Calculated properties

Task: estimate the DFT-PBEsol result for Cd2PbS3 [Cc].
Answer: hole eff. mass (directional harmonic avg.) 1.015 m_0